Co2Fe4GeSi [Pmn21], SL with (m, n) = (2, 2) / r2SCAN / magnetic moment: 1.39 μB per atom
InGaP2 [P3m1], 2 + 2 superlattice / GFN1-xTB (tight binding) / volume: 24.1 Å³/atom